Computed values

Ru/o-Hf0.5Zr0.5O2/Ru stack in short circuit ((111)-oriented Pca2_1 film, (0001)-oriented metal), 6 cation planes thick, ordered alloy, hcp Ru strained to fit the film, abrupt single-domain model, polarization counted from cubic fluorite, polarized from bottom to top, with one added H atom just above cation plane 5 from the bottom (by its place in the cubic fluorite), one per 45 Å², neutral cell by r²SCAN+rVV10 (remark: not checked against measurements) → distance from the added H to the nearest O (after relaxation) 0.97 Å, distance from the added H to the nearest Hf (after relaxation) 2.49 Å